{"compound": "Hf5MoIr4", "space_group": "No. 123", "method": "HSE", "heat of formation [eV/atom]": -0.9}
{"compound": "CsRb2ReO4", "space_group": "No. 121", "method": "MACE-MPA-0 (machine-learned potential)", "volume per atom [A^3/atom]": 22}
{"compound": "Ca4N2Se", "space_group": "Cmcm", "system": "at 20 GPa", "method": "HSE", "volume per atom [A^3/atom]": 16}
{"compound": "AlGaS2Se", "space_group": "No. 36", "system": "+0.8% biaxial strain in the (010) plane", "method": "r²SCAN+D3(BJ)", "calculated band gap [eV]": 2.6}
{"compound": "LaOs2Zn2C", "space_group": "P4/mmm", "method": "PET-OMat-S (machine-learned potential)", "lowest ω_opt(Γ) (< 0 if imaginary) [cm⁻¹]": 83.65}
{"compound": "MnCo2Al4", "space_group": "R-3m", "method": "r²SCAN", "volume per atom [A^3/atom]": 13}
{"compound": "Nb2PtPd3", "space_group": "No. 25", "system": "-0.75% biaxial strain in the (100) plane", "method": "PET-OMAD-S (machine-learned potential)", "ΔE vs. the undeformed cell [meV atom⁻¹]": 1.804, "avg. in-plane stress (+ = tension) [GPa]": -2.502}
{"compound": "SrCd3Ga2", "space_group": "No. 191", "method": "AM05", "lowest ω_opt(Γ) (< 0 if imaginary) [cm⁻¹]": 42.11}
{"compound": "CsPbCl3", "space_group": "No. 221", "system": "on the lattice of CsPbBr3", "method": "HSE06@PBE", "calculated band gap [eV]": 3.2}
{"compound": "CaTiF6", "space_group": "No. 225", "method": "DD-r²SCANH", "calculated band gap [eV]": 10.8}
{"compound": "WNiP", "space_group": "No. 189", "system": "-2.4% uniaxial strain along [0001]", "method": "HSE", "calculated band gap [eV]": 0.0}
{"compound": "Lu3S4", "space_group": "No. 12", "method": "PET-OMat-S (machine-learned potential)", "lowest ω_opt(Γ) (< 0 if imaginary) [cm⁻¹]": 76.18}
{"compound": "MgFeIrSn", "space_group": "F-43m", "method": "MACE-MPA-0 (machine-learned potential)", "remark": "doubtful: the cell is unstable against strain in DFT", "arithmetic mean of the Voigt and Reuss shear moduli [GPa]": 37.65, "Hill Young's modulus EH [GPa]": 102.9, "C11 [GPa]": 144.7, "C12 [GPa]": 121.1, "C44 [GPa]": 77.60, "ν (Hill average)": 0.367}
{"compound": "Sr2PbO4", "space_group": "No. 64", "method": "GGA-PBEsol", "mean clamped-ion dielectric constant": 4.734, "long-wavelength refractive index n∞ averaged over polarisation directions": 2.176}
{"compound": "AgSnZnMnSe4", "space_group": "C2", "system": "spins up-up-down", "method": "GGA-PBEsol", "⟨dNN⟩ [Å]": 2.507}
{"compound": "Au3Al", "space_group": "No. 139", "system": "on the lattice of Pd3Al", "method": "r²SCAN", "reflectance at 589 nm [%]": 68.04, "n(589 nm)": 1.227, "imaginary refractive index (589 nm)": 3.225, "n(193 nm)": 1.582, "imaginary refractive index (193 nm)": 1.386}